tetragonal Co3NiHf8 (space group No. 123), (001) biaxial strain, ε = +2.25%
functional: DFT (PBEsol)
theoretical VBM–CBM gap: 0.00 eV